DFT results

DFT (PBEsol) predicts that ZrV2B2 (I4/mmm) has a product of resistivity and electron mean free path in the ab plane of 9.271 10⁻¹⁶ Ω m², a ρ × λ parallel to the c axis of 11.81 10⁻¹⁶ Ω m² and a Poisson's ratio (Hill) of 0.256.